{"compound": "HfCu", "space_group": "P4/nmm, tetragonal", "method": "r2SCAN", "room-temperature resistivity [micro-ohm cm]": 17.4}
{"compound": "LiPdIn2", "space_group": "Fm-3m", "method": "r2SCAN", "room-temperature resistivity [micro-ohm cm]": 9.6}